Q: What does r2SCAN+rVV10 give for the band of the antisymmetric deformation of CH3 bonded to C (mixed with the scissor of CH2 bonded to two C; 3 modes per cell) at the reacting site after the step N-H* + Si(nPr)(OMe)3 → N-Si(nPr)(OMe)2* + MeOH on β-Si3N4(0001) functionalized with NH2 at 6.0/nm² and NH at 6.0/nm² (cell area 1.5 nm²) (remark: the product may have lower forms)?
A: The share of the named motion in the band is 54 %.

Task: estimate the r2SCAN+rVV10 result for the band of the wag of CH2 bonded to two C (mixed with the twist of CH2 bonded to C and N; rock of CH2 bonded to C and N; the lower in wavenumber of 2 such; one mode per cell) at the reacting site after the step O-H* + SiMe3(NC4H8) → O-SiMe2(NC4H8)* + CH4 on α-cristobalite SiO2(101) with 4.9 single silanols per nm² (1.6 nm² cell) (remark: the product may have lower forms).
Answer: share of the named motion in the band 32 %